- Ba6In2ON in Fm-3m, #225: r2SCAN meta-GGA electronic density of states near the Fermi level (within about 0.4 eV) 0.834 states/eV per atom, highest Γ-point phonon frequency of the simulation cell 284.6 cm^-1
- BaCd2Ge2 in Fmmm, #69: r2SCAN meta-GGA electronic density of states near the Fermi level (within about 0.4 eV) 0.249 states/eV per atom, highest Γ-point phonon frequency of the simulation cell 214.4 cm^-1
- TiWMo2Si8 in P4/mmm, #123: r2SCAN meta-GGA electronic density of states near the Fermi level (within about 0.4 eV) 0.211 states/eV per atom
- Co4Al3Si in Im-3m, #229: r2SCAN meta-GGA electronic density of states near the Fermi level (within about 0.4 eV) 0.379 states/eV per atom, spin polarisation of the electronic states near the Fermi level 54.53 %, highest Γ-point phonon frequency of the simulation cell 416.4 cm^-1, maximum site-projected spin moment 0.547 μ_B, ΔE_mix vs. Pm-3m CoSi and Pm-3m CoAl -45.41 meV/atom
- La3Y3Mg2InAl3 in Imm2, #44: r2SCAN meta-GGA electronic density of states near the Fermi level (within about 0.4 eV) 0.572 states/eV per atom, highest Γ-point phonon frequency of the simulation cell 226.7 cm^-1, ΔE_mix vs. F-43m LaYInAl and F-43m LaYMgAl -5.519 meV/atom
- Ti4MoWAl6 in C2/m, +1.6% uniaxial strain along [010], other dimensions held: r2SCAN+SOC electronic density of states near the Fermi level (within about 0.4 eV) 0.583 states/eV per atom, ΔE vs. the undeformed cell 2.823 meV/atom, uniaxial normal stress (compression negative) 3.714 GPa
- L12 Fe3Pt in Pm-3m, #221: DFT (PBEsol) electronic density of states near the Fermi level (within about 0.4 eV) 1.250 states/eV per atom, spin polarisation of the electronic states near the Fermi level -25.74 %, maximum site-projected spin moment 2.634 μ_B [measured: ordered moment 2.7 μB (ordered fcc, for Fe)]
- HfGeSe4 in I4_1/a, #88, uniaxial [100] strain of +2.4%: HSE12s electronic density of states near the Fermi level (within about 0.4 eV) 0.128 states/eV per atom, ΔE vs. the undeformed cell 4.930 meV/atom, uniaxial normal stress (compression negative) 2.938 GPa
- NiPtCu8 in P4/m: DFT (PBEsol) electronic density of states near the Fermi level (within about 0.4 eV) 0.469 states/eV per atom, Voigt–Reuss–Hill shear modulus 61.35 GPa, VRH Young's modulus 165.8 GPa, highest Γ-point phonon frequency of the simulation cell 255.4 cm^-1, ΔE_mix vs. I4/m PtCu4 and I4/m NiCu4 4.066 meV/atom, VRH Poisson's ratio 0.351
- Lu3Ni2O6 in I4/mmm, #139: HSE06 hybrid DFT electronic density of states near the Fermi level (within about 0.4 eV) 0.142 states/eV per atom
- Ti2VAlC2 in P6_3mc, #186: rev-vdW-DF2 electronic density of states near the Fermi level (within about 0.4 eV) 0.418 states/eV per atom
- HfPd2Al in I4/mmm, #139: HSE06 hybrid DFT electronic density of states near the Fermi level (within about 0.4 eV) 0.417 states/eV per atom
- WTiSe3Te in P3m1, #156: rVV10 electronic density of states near the Fermi level (within about 0.4 eV) 0.436 states/eV per atom
- In3GaBNP4 in Cm, #8: DFT-LDA electronic density of states near the Fermi level (within about 0.4 eV) 0.049 states/eV per atom
- ZrPdZnIn in Imm2, #44: DFT (PBEsol) electronic density of states near the Fermi level (within about 0.4 eV) 0.371 states/eV per atom, highest Γ-point phonon frequency of the simulation cell 203.3 cm^-1
- Zr2Pd3Ag in P4mm, #99: DFT (PBEsol) electronic density of states near the Fermi level (within about 0.4 eV) 0.445 states/eV per atom, highest Γ-point phonon frequency of the simulation cell 205.1 cm^-1
- Nb in Pm-3n: revTPSS electronic density of states near the Fermi level (within about 0.4 eV) 1.373 states/eV per atom
- Sc2HfZrTi4Sb4 in Amm2, #38: rev-vdW-DF2 electronic density of states near the Fermi level (within about 0.4 eV) 0.867 states/eV per atom
- Ca2O2BrCl2 in C2/m, #12: DFT (PBEsol) electronic density of states near the Fermi level (within about 0.4 eV) 0.333 states/eV per atom, Voigt–Reuss–Hill shear modulus 14.30 GPa, VRH Young's modulus 37.76 GPa, highest Γ-point phonon frequency of the simulation cell 1053 cm^-1, VRH Poisson's ratio 0.320, longitudinal wave velocity of the polycrystalline aggregate 4.256 km/s
- TaV3Ga4 in Cm: r2SCAN meta-GGA electronic density of states near the Fermi level (within about 0.4 eV) 0.510 states/eV per atom
- LaAgHgGa2 in F222, #22: HSE06 hybrid DFT electronic density of states near the Fermi level (within about 0.4 eV) 0.322 states/eV per atom
- BaCa4Cd in P4/mmm, #123: SOGGA electronic density of states near the Fermi level (within about 0.4 eV) 1.156 states/eV per atom
- ordered Ta0.5Nb0.5Au4 in Cmmm, #65: HSE06 hybrid DFT electronic density of states near the Fermi level (within about 0.4 eV) 0.377 states/eV per atom
- PtGeSe2Te2 in P-1, #2: r2SCAN-L electronic density of states near the Fermi level (within about 0.4 eV) 0.396 states/eV per atom